Simulation summary

Calculations on Zn substituting for Al (site 2 of 3) in HAl5O8 (P63mc) (1 in 10) with AM05 yield a net magnetic moment of the simulation cell (spin only) of 1 μ_B and a largest on-site spin moment of 0.223 μ_B. Calculations on Mg₅ZnO₆ (magnesium zinc oxide) (Cmmm) with PBE+D3(BJ) yield a computed Eg of 2.71 eV.